Computed values

double perovskite La₂MnNiO₆ in P2₁/c, no. 14
functional: PBEsol
formation enthalpy: -2.5 eV per atom

MnSbTe in P2₁/c, no. 14
functional: PET-OMat-S (machine-learned potential)
formation enthalpy: -0.1 eV per atom